DFT results

BaF₆Pb₂ (No. 139) / DFT-HSE06 / net magnetization 0.00 μB/atom